compound, symmetry, case, method, remark, result
Ge2Sb4S3Te5, Cm, "neutral S-on-Sb antisite (next to 3 S and 3 Te), 42-atom cell, from the pure elements", rVV10, -, E_f 1.19 eV
CaSnP₂O₈, "C2/m, monoclinic", -, r2SCAN, -, conduction-band effective mass 0.66 m_0
Pd4AuSn, C2/m, "(100) surface, 16.7 Å film", OFR2, -, vacuum work function 4.47 eV
Li3H3N2, Pm, "S substituting for N (4-fold site), 1 in 8", r2SCAN, -, average nearest-neighbor distance at the 2-coordinate dopant site 2.432 Å; ΔV/V (per-atom volumes) 11.34 %
Ta2Mo3Fe, R-3m, -, SevenNet-0 (machine-learned potential), -, bulk modulus K 199 GPa
MgYSc, "P4/nmm, tetragonal", "(100) face, film 8.4 angstroms in thickness", optB88-vdW, -, vacuum work function 2.61 eV
Sc₈Ru₂Al, "Cm, monoclinic", -, LDA, -, electronic density of states near the Fermi level (within about 0.4 eV) 0.927 states/eV per atom
Mn3Se4Te2, P3m1, "neutral Te-on-Se antisite (site 1 of 4), 36-atom cell", LDA, -, electronic density of states near the Fermi level (within about 0.4 eV) 0.743 states/eV per atom; spin polarization near the Fermi level -19.76 %; net spin magnetization integrated over the cell 34.02 μ_B; maximum site-projected spin moment 3.013 μ_B
RbSb, "P2₁/c, monoclinic", "(010) face, film 7.2 angstroms in thickness", WC, -, E_vac − E_VBM 2.46 eV
Au₂In₂SnBi, "R3m, rhombohedral", "(112̄0) face, film 9.3 angstroms in thickness", vdW-DF3-opt2, doubtful: it includes the strain energy of another functional's geometry, γ_surf 0.62 J/m2
Hf3GaC, Cmcm, -, r2SCAN, -, electronic density of states near the Fermi level (within about 0.4 eV) 0.486 states/eV per atom
Cd₂Hg₂ZnS₅, "I4̄m2, tetragonal", "(100) face, film 6.1 angstroms in thickness", HSE06, -, E_vac − E_VBM 6.20 eV
Rb₃KH₄, "Pm3̄m, cubic", "hydrogen-site fluorine (FH) (next to 2 K and 4 Rb), substituted fraction x = 1/16", r2SCAN, -, lattice parameter a 5.899 Å; average nearest-neighbor distance at the 6-coordinate dopant site 2.855 Å; ΔV/V (per-atom volumes) -1.512 %
La₄PdZn, "P4/mcc, tetragonal", -, r2SCAN, -, electronic density of states near the Fermi level (within about 0.4 eV) 1.201 states/eV per atom
Na₂Tl₃Br₅, -, "(100) thin film, thickness: approx. 13 Å, indexing: ordered cell, substitution: Cs for outermost Tl", LDA, -, CBM depth below vacuum 1.95 eV
Cs₅Nb₂S₄Cl₉, "Immm, orthorhombic", "niobium-site tungsten (WNb), substituted fraction x = 1/4", MN15, doubtful, computed largest gap near EF 2.507 eV; computed HOMO-LUMO gap 2.507 eV
NaMn₃O₆, "C2/m, monoclinic", "(010) face, film 12.6 angstroms in thickness", LDA+U, -, computed bandgap 0.00 eV
Ti4V2PdAu, Pm, -, PBEsol, -, V/N 15.0 A^3/atom
SnTe, P-3m1, "neutral F interstitial, 36-atom cell", HISS, -, electronic density of states near the Fermi level (within about 0.4 eV) 0.131 states/eV per atom
Y₆CoSn₂, "P31m, trigonal", "tin-site aluminum (AlSn), substituted fraction x = 1/6", PBEsol, -, electronic density of states near the Fermi level (within about 0.4 eV) 1.161 states/eV per atom
scandium dioxide, "C2/m, monoclinic", "(010) face, film 6.7 angstroms in thickness", HSE06, -, ⟨dNN⟩ 1.820 Å; separation of the film's two opposite outermost atomic planes 5.195 Å; minimum nearest-neighbour distance 1.418 Å
BaCa₃Se₄, "P4/mmm, tetragonal", "(110) face, film 6.1 angstroms in thickness", PBEsol, -, CBM depth below vacuum 2.33 eV
SrMg₂I₆, "C2/m, monoclinic", "2D sheet, 1-layer-thick film", r²SCAN+D3(BJ), -, CBM depth below vacuum 2.63 eV
Y₃Ni₂CuAl₃, -, "(101̄0) thin film, thickness: approx. 12 Å, indexing: ordered cell", HSE12, -, computed bandgap 0.00 eV
Cu₂In₂S₃Te, "C2, monoclinic", -, HSE06, -, computed largest gap near EF 1.189 eV; computed HOMO-LUMO gap 1.189 eV
HfTiPd, Pnma, -, SevenNet-0 (machine-learned potential), -, elastic Debye temperature θD 121.8 K
MoCu₂Al₆, "P3̄m1, trigonal", "neutral copper antisite on the molybdenum site (CuMo), 36 atoms per supercell, pure elements as reference", mBEEF, doubtful: it includes the strain energy of another functional's geometry, E_f -0.92 eV
PtSn₄, "Ccce, orthorhombic", -, N12, -, formation energy from the elements -0.39 eV atom⁻¹
La₆GeTe₃S₂, "C2/m, monoclinic", "(010) face, film 12.9 angstroms in thickness", r2SCAN, -, γ_surf 0.82 J/m2
Ca₅Au₂Sn, "Fmmm, orthorhombic", "neutral tin-site vacancy (VSn), 32 atoms per supercell, pure elements as reference", r²SCAN+SOC, -, E_f 2.42 eV
SbAsTe3, C2/m, -, HSE03, -, computed bandgap 0.35 eV
vanadium(III) chloride, "P3̄1m, trigonal", "neutral chlorine-site vacancy (v(Cl)), supercell of 24 atoms", r²SCAN+D3(BJ), -, average outward displacement of the defect's nearest neighbors 0.361 Å; maximum host-atom displacement 0.367 Å